Simulation summary

According to r2SCAN meta-GGA, monoclinic Ni2PdAsTe [P2_1/m] has a Fermi-level DOS including spin-orbit effects of 0.57 per eV per atom.